First-principles data

Formula  Space group  Functional  Energy of formation [eV per atom]
tetragonal Cs₂TaI₂Br₄  I4/mmm  r2SCAN+rVV10  -1.4
monoclinic Sc₆SbP₃S₂  C2/m  r²SCAN  -1.7
monoclinic Ca₄AcO(BO₃)₃  Cm  r²SCAN  -3.2
tetragonal ZrPt₂Au  I4/mmm  r²SCAN  -0.9
monoclinic Y₆Sn₂AsTe₃  C2/m  r2SCAN+rVV10  -1.5
FeNbO4  I-4m2  r2SCAN+U  -2.4
monoclinic Sr₅Rh₂Zn₅  C2/m  r²SCAN  -0.3
cubic Fr₂AgIrF₆  Fm3̄m  r²SCAN  -2.1
monoclinic Y₆CO₂N₃  C2/m  r²SCAN  -2.2
trigonal CsCdRhBr₆  P312  r2SCAN+rVV10  -1.0
hexagonal La₅Sn₃Cl  P6₃/mcm  r²SCAN  -1.2
La4CSe2S  P2/m  r2SCAN+rVV10  -1.8
monoclinic Sr₂Cu₂ThSe₅  C2/m  r2SCAN+rVV10  -1.6
monoclinic Zr₂CN  C2/c  r²SCAN  -1.5
orthorhombic YRhIr₂B₂  Cmmm  r²SCAN  -0.8
monoclinic Ag₃PtF₇  Cm  r²SCAN  -1.4
Li3TlU2Se6  C2/m  r2SCAN+rVV10  -1.3
BaCoRhAs2  I-4m2  r²SCAN  -0.8
tetragonal VFe₂Al₅  I4/mmm  r²SCAN  -0.2
monoclinic SrMg₃Si₂  C2/m  r²SCAN  -0.3
monoclinic MnSO₃  P2₁/c  r2SCAN+U  -1.7
orthorhombic Sr₄Ag₃Ge  Pmm2  r²SCAN  -0.4
hexagonal Y₄AuN₃  P6₃/mmc  r²SCAN  -1.6
SrCuSbSe3  P21/m  r2SCAN+rVV10  -0.9